Computed values

PBEsol predicts that KLiBi2O6 (space group R32) has a heat of formation of -1.17 eV/atom.
PBEsol predicts that CsCl-type CsBr (ε_biax = +2.4% in the (110) plane, all other strains zero) has an avg. NN distance rNN of 3.707 angstrom, a minimum first-shell distance around Br of 3.707 angstrom and a first-shell Br bond distance (max.) of 3.766 angstrom.
LDA (VWN) predicts that h-BN (space group P63/mmc) has a computed band gap of 3.38 eV. Experimentally, it has a band gap of 5.9 eV (hexagonal).
r²SCAN+rVV10 predicts that TiSiS₄ (space group P-4m2, tetragonal) has a wavenumber of the lowest-lying optical phonon at the Brillouin zone centre (negative if imaginary) of 41.31 cm^-1.
LAK predicts that HfZrSnSe6 (space group P3m1) has a computed band gap of 0.89 eV.
MACE-MPA-0 (machine-learned potential) gives In₄PAs₃ (space group R3m, rhombohedral) (remark: without LO-TO splitting) a highest optical phonon frequency at Γ of 302 cm^-1.
CHGNet 0.3.0 (machine-learned potential) gives SnGe2Se2Te (space group P3m1) (-0.75% uniaxial strain along [11-20]) (remark: doubtful: it relaxed to a cell whose proportions differ from the given one's by over 8%) an atomic volume of 26.9 Å^3/atom.
rigid-ion Morse (force field) gives MgZnO2 (space group P-6m2) (+1.6% uniaxial strain along [0001], other dimensions held) a strain energy of 2.113 meV/atom and a σ_uniaxial (tensile > 0) of 3.691 GPa.
PBE predicts that Ru₄GeSi₃ (space group R3, rhombohedral) has an atomic volume of 13.6 Å^3/atom.
MS2 gives GeSnO4 (space group Cmmm) a wavenumber of the lowest-lying optical phonon at the Brillouin zone centre (negative if imaginary) of 123.5 cm^-1.
r2SCAN predicts that AgTlS₂ (space group I-4m2, tetragonal) has a mass density of 6.978 g cm⁻³, an avg. NN distance rNN of 2.622 angstrom, a lattice parameter a of 3.575 angstrom, a c of 14.02 angstrom and an average distance from the S site to its 2 nearest neighbors of 2.458 angstrom.
PBEsol gives CuGaSSe (space group P3m1, trigonal) (uniaxial [0001] strain of -1.5%) a lattice parameter a of 3.870 angstrom, a c of 6.208 angstrom, a mass density of 5.037 g cm⁻³, an avg. NN distance rNN of 2.291 angstrom, a minimum first-shell distance around Se of 2.334 angstrom and a first-shell Se bond distance (max.) of 2.339 angstrom.